{"compound": "Li3NpO4", "space_group": "Fmmm", "system": "Ag_Li (site 1 of 3), 1 out of 12", "method": "HSE06", "remark": "doubtful", "calculated largest energy gap near the Fermi level [eV]": 2.879}
{"compound": "Ca2MnI6", "system": "Cu_Mn in a sheet, 1 out of 4", "method": "HSE06", "net spin magnetization integrated over the cell [μ_B]": 16, "highest spin moment of any atom [μ_B]": 4.724}